DFT results

Task: estimate the DD-PBE0 result for interstitial H in amorphous In-Ga-Zn oxide (In:Ga:Zn = 1:1:4) (156-atom sample no. 3) (remark: a learned potential made the glass; the activation energy is too high, to judge by measurements).
Answer: macroscopic migration barrier, highest saddle on the easiest long-range path minus deepest-site energy, q = +1 1.24 eV

Q: What does HISS give for an O vacancy in amorphous In-Ga-Zn oxide (In:Ga:Zn = 4:2:3) (168-atom sample no. 2) (remark: a learned potential made the glass; not checked against measurements)?
A: The macroscopic migration barrier, highest saddle on the easiest long-range path minus deepest-site energy, q = +2 is 1.61 eV.

Task: estimate the r²SCAN result for H_i defect in amorphous In-Ga-Zn oxide, cation ratio In:Ga:Zn = 2:2:1 (168-atom sample no. 6) (remark: a learned potential made the glass; the activation energy is too high, to judge by measurements; corrected for the glass's own relaxation).
Answer: macroscopic migration barrier, highest saddle on the easiest long-range path minus deepest-site energy, q = +1 1.27 eV

Task: estimate the HSE result for vacant O site in amorphous In–Ga–Zn oxide (In:Ga:Zn = 1:1:2) (162-atom sample no. 2) (remark: a learned potential made the glass; not checked against measurements).
Answer: macroscopic migration barrier, highest saddle on the easiest long-range path minus deepest-site energy, q = +2 1.39 eV

Q: What does HISS give for interstitial H in amorphous InGaZnO4 of low density (5.53 g/cm³) (mean over samples) (remark: a learned potential made the glass; the activation energy is too high, to judge by measurements)?
A: The macroscopic migration barrier, highest saddle on the easiest long-range path minus deepest-site energy, q = +1 is 1.52 eV.

Task: estimate the DD-PBE0 result for H interstitial in amorphous In-Zn-O (In:Zn = 2:1) (168-atom sample no. 2) (remark: a learned potential made the glass; the activation energy is too high, to judge by measurements).
Answer: macroscopic migration barrier, highest saddle on the easiest long-range path minus deepest-site energy, q = +1 1.37 eV

Q: What does DD-PBE0 give for vacant O site in amorphous In–Ga–Zn oxide (In:Ga:Zn = 2:1:1) (mean over samples) (remark: a learned potential made the glass; not checked against measurements)?
A: The macroscopic migration barrier, highest saddle on the easiest long-range path minus deepest-site energy, q = +2 is 1.32 eV.

Q: What does DD-PBE0 give for interstitial H in amorphous In-Ga-Sn oxide (In:Ga:Sn = 4:1:1) (155-atom sample no. 1) (remark: a learned potential made the glass; the activation energy is too high, to judge by measurements)?
A: The macroscopic migration barrier, highest saddle on the easiest long-range path minus deepest-site energy, q = +1 is 1.48 eV.